{"formula": "BaHf4S8", "sg": "R-3m", "case": "N substituting for S (site 2 of 2), 1 in 16", "xc": "r²SCAN", "density of states within about 0.4 eV of the Fermi level [states/eV per atom]": 0.291}
{"formula": "cubic Laves phase GdNi2", "xc": "r²SCAN", "density of states within about 0.4 eV of the Fermi level [states/eV per atom]": 0.615, "spin polarisation near the Fermi level [%]": 23.35, "largest spin moment on one atom [μB]": 7.204}
{"formula": "PtPd9Ag2", "sg": "No. 123", "case": "Cd-for-Ag substitution, 1 in 4", "xc": "HSE", "density of states within about 0.4 eV of the Fermi level [states/eV per atom]": 0.899}
{"formula": "Ti3Co4Cu", "sg": "R-3m", "case": "Pt substituting for Co (next to 6 Co, 3 Cu and 5 Ti), 1 in 16", "xc": "r²SCAN", "density of states within about 0.4 eV of the Fermi level [states/eV per atom]": 0.604, "spin polarisation near the Fermi level [%]": 10.01, "net spin moment of the cell [μB]": 6.8, "largest spin moment on one atom [μB]": 1.191}
{"formula": "Nb4GaC2P", "sg": "No. 187", "case": "neutral P vacancy, 32-atom cell", "xc": "HSE12", "density of states within about 0.4 eV of the Fermi level [states/eV per atom]": 0.302}
{"formula": "K3ZnF6", "sg": "I4/m", "case": "neutral F interstitial, 30-atom cell", "xc": "vdW-DF3-opt1", "density of states within about 0.4 eV of the Fermi level [states/eV per atom]": 0.520}
{"formula": "ordered Hf0.125Zr0.875N", "sg": "No. 187", "case": "O-for-N substitution (site 1 of 4), 4.17% O", "xc": "LDA", "density of states within about 0.4 eV of the Fermi level [states/eV per atom]": 0.283}
{"formula": "Sr2Mg6Zn3", "sg": "No. 189", "xc": "WC", "density of states within about 0.4 eV of the Fermi level [states/eV per atom]": 0.585}
{"formula": "Na2LaRuO6", "sg": "No. 139", "xc": "N12", "density of states within about 0.4 eV of the Fermi level [states/eV per atom]": 0.468}
{"formula": "HfIrCoIn", "sg": "No. 216", "case": "Rh-for-Co substitution, 1 in 8", "xc": "HSE", "density of states within about 0.4 eV of the Fermi level [states/eV per atom]": 0.252, "spin polarisation near the Fermi level [%]": 59.94, "net spin moment of the cell [μB]": 8.312, "largest spin moment on one atom [μB]": 1.780}
{"formula": "TiFe4In", "sg": "No. 216", "case": "W-for-Ti substitution, 1 in 4", "xc": "GGA-PBEsol", "remark": "doubtful", "density of states within about 0.4 eV of the Fermi level [states/eV per atom]": 0.826, "spin polarisation near the Fermi level [%]": -2.38, "net spin moment of the cell [μB]": 25, "largest spin moment on one atom [μB]": 1.807}
{"formula": "YPtAs", "sg": "No. 194", "xc": "HSE", "density of states within about 0.4 eV of the Fermi level [states/eV per atom]": 0.200}